Simulation summary

## Cd2ZnSe3 (space group No. 157), point defect As(Se) (next to 3 Cd and 1 Zn), 1 of 18 replaced
r2SCAN+D3(BJ)-ATM results
net spin moment of the cell: 1 μB
largest spin moment on one atom: 0.248 μB

## Mg2Au9 (space group No. 2), neutral point defect V(Au) (site 2 of 5), Mg-rich limit, 33-atom supercell
PBEsol results
formation energy: 0.4 eV

## Pd2Au2Al (space group I4/mmm), (101) surface, 8.6 Å film
HSE06 results
density of states within about 0.2 eV of the Fermi level: 0.253 states/eV per atom

## Y3PtGa3Sn2 (space group P31m), neutral Sn vacancy, 27-atom cell, from the pure elements
PBEsol results
formation energy: 1.3 eV

## BSeS (space group No. 2)
AFQMC results
cohesive energy: 4.160 eV/atom

## Sn2Ge6Se7Te (space group Cm)
LDA results
calculated widest gap near the Fermi level: 0.542 eV
calculated gap between filled and empty levels: 0.542 eV

## Hf3Ti2W (space group Cmmm)
HSE06 results
density of states within about 0.4 eV of the Fermi level: 0.890 states/eV per atom

## VRh3 (space group No. 221)
AM05 results
density of states within about 0.4 eV of the Fermi level: 0.765 states/eV per atom

## Rb2HgO2 (space group No. 139), point defect F(O), 1 of 18 replaced
PBEsol results
net spin moment of the cell: 1 μB
largest spin moment on one atom: 0.423 μB

## AgCN4H4 (space group P-1), neutral nitrogen on the silver site, 40-atom cell, chemical potentials of the pure elements
rVV10 results
formation energy: 3.7 eV

## 211 MAX phase V2AlC, point defect Bi(V), 1 of 16 replaced
HSE06 results
density of states within about 0.4 eV of the Fermi level: 0.415 states/eV per atom

## Mg5In (space group No. 65), neutral point defect In(Mg) (site 3 of 3), In-rich limit, 36-atom supercell
MACE-MPA-0 (machine-learned potential) results
formation energy: -0.2 eV

## Mn6Co5Pt (space group No. 71)
PBEsol+DMFT results
largest lasting moment of a d shell in the paramagnet: 3.347 μB
largest instantaneous moment of a d shell: 3.547 μB

## IrRhAl2 (space group No. 225), (110) surface plane, 8.4 Å thick layer
HSE06 results
density of states within about 0.2 eV of the Fermi level: 0.338 states/eV per atom

## Ba2Sr2Ge2AsSe7 (space group No. 1), far configuration
r²SCAN results
remark: doubtful: the reference from which the result counts may be unsound
interaction energy of the pair (negative for attraction): -0.293 eV

## Ni2HfGe2 (space group No. 139), neutral point defect V(Ni), 25 atoms per supercell, pure elements as reference
HSE06 results
remark: doubtful: it includes the strain energy of another functional's geometry
formation energy: 0.5 eV

## CuCoNiS4 (space group No. 74), neutral point defect V(S) (next to 2 Co, 1 Cu and 1 Ni), 28 atoms per supercell, pure elements as reference
HSE06 results
remark: doubtful: it includes the strain energy of another functional's geometry
formation energy: 1.8 eV

## CaVF4 (space group I41md), Cl substituting for F (next to 1 Ca and 2 V), 1 in 16
HSE06 results
calculated widest gap near the Fermi level: 3.464 eV
calculated gap between filled and empty levels: 3.464 eV
net spin moment of the cell: 12 μB
largest spin moment on one atom: 2.473 μB

## Na2ScCrO4 (space group No. 10), neutral point defect V(O) (6-fold site), supercell size: 32 atoms
r²SCAN results
calculated widest gap near the Fermi level: 1.453 eV
calculated gap between filled and empty levels: 1.453 eV

## W2MoS6 (space group No. 8), atomically thin sheet, 1L nanosheet
r2SCAN+D3(BJ) results
calculated smallest direct gap: 1.813 eV

## SnAs (space group P63/mmc), (10-10) surface, 13.7 Å film
r2SCAN+D3(BJ) results
work function: 4.9 eV

## Ba5Nb4O15 (space group No. 164), point defect In(Nb) (3-fold site), 1 of 4 replaced
r²SCAN results
substitution energy: 8.8 eV

## Rh2Al5 (space group No. 194), point defect Sn(Al) (next to 8 Al and 4 Rh), 1 of 20 replaced
HSE06 results
density of states within about 0.4 eV of the Fermi level: 0.183 states/eV per atom

## Bi3Sb2Se (space group No. 12)
SOGGA results
density of states within about 0.4 eV of the Fermi level: 0.451 states/eV per atom

## Hf2Ta3VC6 (space group No. 12), neutral point defect v(C) (next to 3 Hf and 3 Ta), 36 atoms per supercell, pure elements as reference
r2SCAN+rVV10+SOC results
remark: doubtful: it includes the strain energy of another functional's geometry
formation energy: 1.1 eV

## Hf4Rh3Zn (space group No. 139), (100) surface plane, 4.6 Å thick layer
HSE06 results
work function: 4.0 eV

## Li3As (space group No. 194), (0001) surface plane, 3.9 Å thick layer
PBEsol results
surface energy: 0.5 J/m2

## Ir3InAl2 (space group P4/mmm), (110) surface, 6.3 Å film
r²SCAN results
surface energy: 2.0 J/m2

## Sc3Se2S2 (space group No. 12), (110) surface plane, 7.0 Å thick layer
r²SCAN results
surface energy: 0.9 J/m2

## ZnIn2SnO6 (space group R3), Bi substituting for Sn, 1 in 7
rMS-RPBEl results
remark: doubtful: it includes the strain energy of another functional's geometry
substitution energy: 2.6 eV

## Y5Fe2 (space group No. 15)
vdW-DF2 results
calculated band gap: 0.0 eV

## Cu3Au-type MnPt3, point defect Ta(Mn), 1 of 8 replaced
PBEsol results
spin polarisation near the Fermi level: 33.27 %
net spin moment of the cell: 29.72 μB
largest spin moment on one atom: 3.802 μB